DFT results

tetragonal barium sulfide (BaS$_{2}$) (I4/mmm); DFT (PBEsol); volumetric mass density: 4.090 g/cm³; average nearest-neighbor distance: 2.465 Å; unit-cell edge length a: 4.255 Å; unit-cell parameter c: 9.034 Å; mean radius of the first coordination shell around the sulfur site: 2.104 Å [measured: BaS2 (YbS2 type, C2/c): density 3.84 g/cm³ (single crystal, X-ray density, X-ray diffraction)]
orthorhombic Ti$_{2}$N$_{2}$IBr (Pmm2); PBE+D3(BJ); volumetric mass density: 4.754 g/cm³; average nearest-neighbor distance: 2.238 Å; unit-cell edge length a: 3.419 Å; b lattice parameter: 3.942 Å; unit-cell parameter c: 8.566 Å; mean distance between the iodine site and the 2 closest atoms: 2.795 Å
tetragonal thorium indium hydride (Th$_{2}$InH$_{4}$) (I4/mcm); DFT (r2SCAN); volumetric mass density: 9.746 g/cm³; average nearest-neighbor distance: 2.238 Å; unit-cell edge length a: 7.774 Å; unit-cell parameter c: 6.574 Å; mean distance between the indium site and the 18 closest atoms: 3.242 Å
orthorhombic tin hafnium oxide (SnHfO$_{4}$) (Cmmm); DFT (PBE); volumetric mass density: 7.882 g/cm³; average nearest-neighbor distance: 2.093 Å; unit-cell edge length a: 6.847 Å; b lattice parameter: 6.897 Å; unit-cell parameter c: 3.223 Å; mean distance between the hafnium site and the 6 closest atoms: 2.091 Å